| compound | system | theory | remark | trap level E_t(+1/-1) referenced to E_V of orthorhombic HfO2 [eV] |
|---|---|---|---|---|
| hydrogen interstitial near the interface between orthorhombic HfO2(100) and amorphous SiO2 | z = 0.8 Å into a-SiO2 (z = 0 at interface 2), nearest bonded atoms 1 O at q = +1 and 2 Hf at q = -1 | TASK | one site in one model; its depth differs with its charge; the same calculation in HSE06 missed its lab check | 4.09 |